Computed values

monoclinic hafnium(IV) oxide (space group P2<sub>1</sub>/c, No. 14), N<sub>O</sub>-N<sub>O</sub> associate, charge +1, spin 1/2, on the O site with 3 Hf at a mean 2.08 Å and the O site with 3 Hf at a mean 2.08 Å, about C1 symmetry, nucleus: Hf with 5 O at 2.09 to 2.17 Å and 2 N at 2.10 to 2.19 Å, 2.1 Å from the atom with the most spin / r2SCAN on HSE06 geometries (remark: the isotropic part lacks core polarization) / ¹⁷⁷Hf isotropic hyperfine parameter a<sub>iso</sub>: -11.3 MHz / axial part (A∥ − A<sub>iso</sub>)/2 of the ¹⁷⁷Hf hyperfine tensor: 1.53 MHz